Simulation summary

| formula | space group | case | theory | remark | result | experimental value |
|---|---|---|---|---|---|---|
| Sr2Rh4CuSb3 | P-4m2 | - | SG4 | - | volume 20 Å3/atom | - |
| orthorhombic Rh5Sn3 | Cmmm, orthorhombic | -3.6% biaxial strain in the (001) plane | r2SCAN meta-GGA | - | volume 15 Å3/atom | - |
| tetragonal AgAlGeO4 | I-4, tetragonal | -2.4% biaxial strain in the (001) plane | CHGNet 0.3.0 (machine-learned potential) | - | strain energy Es 3.052 meV atom⁻¹; mean in-plane stress σ∥ (positive = tensile) -1.405 GPa | - |
| trigonal Al3Ga3P4Sb2 | P3m1, trigonal | - | DFT (PBEsol) | - | wavenumber of the lowest-lying optical phonon at the Brillouin zone centre (negative if imaginary) 36.98 cm-1 | - |
| rhombohedral CuNb4RuW2 | R-3m, rhombohedral | - | DFT (PBEsol) | without LO-TO splitting | highest phonon wavenumber at q = 0 (without LO–TO splitting) 218 cm-1 | - |
| B8 barium oxide | - | - | r2SCAN meta-GGA | - | volume 21 Å3/atom | - |
| Co6AlGa | P4/mmm | +1.5% biaxial strain in the (110) plane | CHGNet 0.3.0 (machine-learned potential) | doubtful: it relaxed to a cell whose proportions differ from the given one's by over 8% | strain energy Es 4.030 meV atom⁻¹; mean in-plane stress σ∥ (positive = tensile) 3.815 GPa | - |
| spinel cadmium aluminate | - | at 4 GPa | MN12-SX | - | effective mass of electrons 0.37 mₑ | - |
| monoclinic AgCuSe4Y2 | Pm, monoclinic | -2.4% biaxial strain in the (001) plane | r2SCAN meta-GGA | - | volume 24 Å3/atom | - |
| C5H10N2O2 | C2/c | - | r²SCANh | - | calculated direct band gap 6.660 eV | - |
| hexagonal Al2Ga6Sc | P6/mmm, hexagonal | - | r²SCAN-L | doubtful: the k-mesh, or the interpolation on it, may be too coarse | D(E) averaged from about 0.2 eV below to about 0.2 eV above EF 0.397 states/eV per atom | - |
| monoclinic Au2LiMgSc8Zn4 | P2/m, monoclinic | - | N12 | - | D(E) averaged from about 0.4 eV below to about 0.4 eV above EF 0.990 states/eV per atom | - |
| orthorhombic BaCuLuS2Se | Cmcm, orthorhombic | - | r2SCAN meta-GGA | - | volume 24 Å3/atom | - |
| TiHfN2 | R-3m | - | TM | - | volume 11 Å3/atom | - |
| tetragonal GaPt6Sc | P4/mmm, tetragonal | - | SCAN+rVV10 | - | enthalpy of formation -0.9 eV atom⁻¹ | - |
| hexagonal Mn3Ta2V | P6_3/mmc, hexagonal | - | r2SCAN meta-GGA | doubtful | D(E) averaged from about 0.4 eV below to about 0.4 eV above EF 0.781 states/eV per atom; spin polarization near the Fermi level 26.13 %; maximum local spin moment 2.178 μB | - |
| tetragonal CaMo2O8Pb | I-4, tetragonal | - | BEEF-vdW | - | volume 15 Å3/atom | - |
| Pb3ZnSeTe3 | P3m1 | - | DFT (PBEsol) | without LO-TO splitting | highest phonon wavenumber at q = 0 (without LO–TO splitting) 182 cm-1 | - |
| AuTaF6 | R-3 | - | r2SCAN meta-GGA | - | enthalpy of formation -2.7 eV atom⁻¹ | - |
| tetragonal Ba2BiCu2Sb | P-4m2, tetragonal | - | r2SCAN meta-GGA | - | density 6.742 g/cm^3; average nearest-neighbor distance 3.068 Å; cell length a 5.034 Å; c 14.24 Å; mean distance between the barium site and the 4 closest atoms 3.083 Å | - |
| hexagonal uranium antimonide | P6_3/mmc, hexagonal | started as wurtzite | DFT (PBEsol) | - | enthalpy of formation 0.5 eV atom⁻¹ | USb (Fm-3m): formation enthalpy -138.5 kJ/mol (298.15 K, direct reaction calorimetry) |
| trigonal ordered Cd0.625Hg0.375S | P3m1, trigonal | +0.8% biaxial strain in the (11-20) plane | HSE06 hybrid DFT | - | calculated electronic band gap 1.2 eV | - |
| tetragonal ordered In0.5Al0.5Se | I-42d, tetragonal | - | DFT (PBEsol) | - | orientationally averaged effective hole mass (harmonic average) 0.431 mₑ; stiffness matrix element C11 69.06 GPa; stiffness matrix element C12 43.78 GPa; stiffness matrix element C13 20.28 GPa; stiffness matrix element C33 25.23 GPa | - |
| rhombohedral ordered Fe3Sn0.5Si0.5 | R-3m, rhombohedral | - | LAK | - | D(E) averaged from about 0.2 eV below to about 0.2 eV above EF 0.544 states/eV per atom; spin polarization near the Fermi level -47.26 %; maximum local spin moment 2.873 μB | - |